First-principles data

Crystal, Space group, Case, Theory, Remark, Result
hexagonal Sc3NiAl3Si2, P-62m, -, HISS, -, density of states within about 0.2 eV of the Fermi level 0.308 states/eV per atom
CoCu3, C2/m, -, HSE06 hybrid DFT, -, density of states within about 0.2 eV of the Fermi level 0.275 states/eV per atom; spin polarisation near the Fermi level -25.33 %; largest spin moment on one atom 2.179 μB
Pt5In, -, "(010) film, about 8 Å thick ({110} on the underlying cubic axes), with Rh for the outermost Pt", MS-PBEl, -, density of states within about 0.2 eV of the Fermi level 1.162 states/eV per atom; spin polarisation near the Fermi level 5.24 %; largest spin moment on one atom 0.492 μB
tetragonal WPd3Cu2, P4/mmm, "(110) surface plane, 3.9 Å thick film", GGA-PBEsol, -, density of states within about 0.2 eV of the Fermi level 0.723 states/eV per atom
AgCu9, C2/m, "(010) surface, 5.4 Å film", HISS, doubtful, density of states within about 0.2 eV of the Fermi level 0.284 states/eV per atom
LaCoPdP2, -, "(110)-cut slab, ~8 Å thick ({100} of the parent tetragonal lattice), outermost Co replaced by Ru", HSE06 hybrid DFT, -, density of states within about 0.2 eV of the Fermi level 0.475 states/eV per atom
tetragonal SrScAs, P4/nmm, "(100) surface plane, 19.1 Å thick film", r2SCAN meta-GGA, -, density of states within about 0.2 eV of the Fermi level 0.756 states/eV per atom
Zr2Ni4ZnAl, P-3m1, -, DFT-LDA, -, density of states within about 0.2 eV of the Fermi level 0.694 states/eV per atom